{"compound": "LaNi2AsN", "space_group": "Cmcm", "method": "r2SCAN", "volume [Å³/atom]": 14.6}
{"compound": "Ba4Zn", "space_group": "I4/mmm", "method": "r2SCAN", "volume [Å³/atom]": 52.5}